Computed values

* In3GaN3As (P3m1, no. 156), +1% biaxial strain in the (11-20) plane: DFT-PBE volume 17.9 Å³ per atom
* Ba2CaTi3O9 (Amm2, no. 38), -1.5% biaxial strain in the (001) plane: MACE-MPA-0+D3(BJ) (machine-learned potential) volume 12.3 Å³ per atom
* Ni3Au (Pm-3m): MACE-MPA-0 (machine-learned potential) volume 12.7 Å³ per atom
* YGa2AlN4 (Pm): PET-MAD-S 1.6 (machine-learned potential) volume 12.7 Å³ per atom